Calculated properties

1. AlCl2(a) → AlCl(a) + Cl(a) on the Cu(111) facet: optB88-vdW//rev-vdW-DF2 (remark: the same calculation in rev-vdW-DF2 missed its lab check) activation barrier from the adsorbed reactant 0.34 eV
2. H atom transfer from adsorbed CHNH to the Al-terminated RuAl(100) surface, leaving HCN*: rev-vdW-DF2 (remark: this method missed its lab check; a much lower path may exist) activation barrier from the adsorbed reactant 1.76 eV
3. CF2O(a) → CF2(a) + O(a) on the W(110) facet: RPBE//rev-vdW-DF2 activation barrier from the adsorbed reactant 0.03 eV, energy of the transition state relative to the gas-phase reactant -0.36 eV
4. reaction SiN(C(CH3)(NCH3))(CH3)* → Me-amd* + Si* on Ni/Si-terminated NiSi(111), Me-amd: N,N'-dimethylacetamidinate: RPBE//rev-vdW-DF2 (remark: the surface itself rearranges) activation barrier from the adsorbed reactant 0.75 eV
5. reaction RuCp2* → Ru(Cp)* + (Cp)* on Ru(0001) precovered with 5.0 O per nm², lateral cell area: 1.59 nm²: rev-vdW-DF2 (remark: this method missed its lab check on clean surfaces' barriers; DFT didn't follow the whole path) activation barrier from the adsorbed reactant 1.34 eV, energy of the transition state relative to the gas-phase reactant 0.31 eV
6. the reaction Al(CH2CHCH2)(C2H5)2* → Al(CH2CHCH2)(C2H5)* + C2H5* on Al/Ir-terminated IrAl(110): optB88-vdW//rev-vdW-DF2 (remark: the same calculation in rev-vdW-DF2 missed its lab check) activation barrier from the adsorbed reactant 0.04 eV, energy of the transition state relative to the gas-phase reactant -2.73 eV
7. c-C5(ads) → CCCCC(ads) on Rh(211), ring-C5: a ring of bare carbon atoms: r2SCAN+rVV10//rev-vdW-DF2 (remark: the same calculation in rev-vdW-DF2 missed its lab check; the surface itself rearranges; the slab's lower magnetic state isn't used) activation barrier from the adsorbed reactant 0.51 eV
8. dissociation of adsorbed NCCN into 2 adsorbed CN on Ir(111): r2SCAN+rVV10//rev-vdW-DF2 (remark: the same calculation in rev-vdW-DF2 missed its lab check) activation barrier from the adsorbed reactant 0.72 eV
9. H atom transfer from adsorbed CH3C(CH)CH2 to the Si-terminated Mo3Si(110) surface, leaving CH3C(CH)CH*: rev-vdW-DF2 (remark: this method missed its lab check) activation barrier from the adsorbed reactant 0.57 eV
10. CO_ad → Cad + O_ad on Al/Co-terminated CoAl(110): r2SCAN+rVV10//rev-vdW-DF2 (remark: the same calculation in rev-vdW-DF2 missed its lab check; the slab's lower magnetic state isn't used) activation barrier from the adsorbed reactant 2.02 eV, energy of the transition state relative to the gas-phase reactant -0.50 eV
11. H atom transfer from adsorbed CH3NHCH2CH2N(CH3)CH3 to the Si-terminated CoSi2(111) surface, leaving CH3N(CH3)CH2CH2NCH3*: optB88-vdW//rev-vdW-DF2 (remark: the same calculation in rev-vdW-DF2 missed its lab check) activation barrier from the adsorbed reactant 0.80 eV, energy of the transition state relative to the gas-phase reactant -0.99 eV
12. the reaction SiCl2N(CH3)2* → N(CH3)2* + SiCl2* on Si-terminated MnP-type RhSi(011) (axes b < a < c): r2SCAN+rVV10//rev-vdW-DF2 (remark: the same calculation in rev-vdW-DF2 missed its lab check) activation barrier from the adsorbed reactant 0.53 eV
13. dissociation step *CH2C(O)CHCO → *CH2C(CH)O + *CO on the (111) facet of Ni: optB88-vdW//rev-vdW-DF2 (remark: the same calculation in rev-vdW-DF2 missed its lab check) activation barrier from the adsorbed reactant 0.62 eV
14. dissociation of Mo(N(CH3)2)4* into Mo(CH3NCH2)(N(CH3)2)3* and H* on Mo(110) with 11.4 preadsorbed Si atoms per nm², lateral cell area: 1.75 nm²: rev-vdW-DF2 (remark: this method missed its lab check on clean surfaces' barriers; includes a transfer of charge that depends on the cell, and is probably overstated) activation barrier from the adsorbed reactant 0.52 eV
15. CoO(CH2CHCH2)(a) → Co(CH2CHCH2)(a) + O(a) on the Co(0001) facet: rev-vdW-DF2 (remark: this method missed its lab check) activation barrier from the adsorbed reactant 0.38 eV
16. the reaction Al(CH3)3* → Al(CH3)2* + CH3* on Al-terminated θ-CuAl2(001) precovered with 1.6 acac per nm², 1.83 nm² cell, acac: acetylacetonate: optB88-vdW//rev-vdW-DF2 (remark: the same calculation in rev-vdW-DF2 missed its lab check on clean surfaces' barriers; the surface itself rearranges) activation barrier from the adsorbed reactant 0.51 eV
17. SiBrI(a) → SiI(a) + Br(a) on the Si-terminated (112) face of the tetragonal polymorph of WSi2: optB88-vdW//rev-vdW-DF2 (remark: the same calculation in rev-vdW-DF2 missed its lab check) activation barrier from the adsorbed reactant 0.29 eV
18. breakup of surface-bound CH2CHC into an adsorbed CHCHC fragment and one hydrogen adatom on the scandium/silicon-terminated (010) face of ScSi (c the shortest axis, b the longest): RPBE//rev-vdW-DF2 activation barrier from the adsorbed reactant 0.93 eV
19. reaction Ti(CH3CH(CH3)O)4(NH3)* → Ti(CH3CH(CH3)OH)(CH3CH(CH3)O)3(NH2)* on N/Ti-terminated TiN(100): RPBE//rev-vdW-DF2 (remark: only an estimate, as no saddle converged) activation barrier from the adsorbed reactant 1.33 eV
20. the reaction CH3CH2CH2* → CH3CH2CH* + H* on Si-terminated tetragonal MoSi2(112): rev-vdW-DF2 (remark: this method missed its lab check; the barrier may be too low, as DFT didn't follow the whole path) activation barrier from the adsorbed reactant 1.44 eV
21. the reaction AlH3Br* → AlH3* + Br* on Al-terminated Al3Ta(110): r2SCAN+rVV10//rev-vdW-DF2 (remark: the same calculation in rev-vdW-DF2 missed its lab check) activation barrier from the adsorbed reactant 0.16 eV
22. the reaction Al(N(CH3)2)Cl* → Al(N(CH3)2)* + Cl* on Al/Sc-terminated Al3Sc(111): r2SCAN+rVV10//rev-vdW-DF2 (remark: the same calculation in rev-vdW-DF2 missed its lab check) activation barrier from the adsorbed reactant 0.49 eV
23. reaction C2H4* → 2 CH2* on Si-terminated C49-TiSi2(021) (axes a < c < b): r2SCAN+rVV10//rev-vdW-DF2 (remark: the same calculation in rev-vdW-DF2 missed its lab check) activation barrier from the adsorbed reactant 0.85 eV, energy of the transition state relative to the gas-phase reactant -0.56 eV
24. CH3CH(CH3)OH* ⟶ CH3CH(CH3)O* + H* at the Al-terminated (110) facet of γ-phase TiAl: rev-vdW-DF2 (remark: this method missed its lab check) activation barrier from the adsorbed reactant 0.38 eV, energy of the transition state relative to the gas-phase reactant -0.47 eV
25. the reaction SiClN(CH3)2* → SiN(CH3)2* + Cl* on Ru/Si-terminated CsCl-type RuSi(110): r2SCAN+rVV10//rev-vdW-DF2 (remark: the same calculation in rev-vdW-DF2 missed its lab check) activation barrier from the adsorbed reactant 0.82 eV
26. reaction SiCl* → Cl* + Si* on Si-terminated TiSi(210) (axes b < c < a): r2SCAN+rVV10//rev-vdW-DF2 (remark: the same calculation in rev-vdW-DF2 missed its lab check) activation barrier from the adsorbed reactant 0.16 eV
27. elementary step SiH3N(CH3)2* → N(CH3)2* + SiH3* over silicon-terminated ZrSi2(021) indexed with c < a < b: optB88-vdW//rev-vdW-DF2 (remark: the same calculation in rev-vdW-DF2 missed its lab check; the path may rise further; only an estimate, as no saddle converged) activation barrier from the adsorbed reactant 0.15 eV, energy of the transition state relative to the gas-phase reactant -0.88 eV
28. dissociation of CH3NCH2* into CH3NCH* and H* on N-terminated ε-TaN(10-11): optB88-vdW//rev-vdW-DF2 (remark: the same calculation in rev-vdW-DF2 missed its lab check) activation barrier from the adsorbed reactant 0.47 eV, energy of the transition state relative to the gas-phase reactant -2.79 eV
29. the reaction Ti(CH2)(CH3)* → Ti(CH3)* + CH2* on Al-terminated Al3Ti(110): optB88-vdW//rev-vdW-DF2 (remark: the same calculation in rev-vdW-DF2 missed its lab check; the saddle has no imaginary mode on a rigid slab) activation barrier from the adsorbed reactant 0.91 eV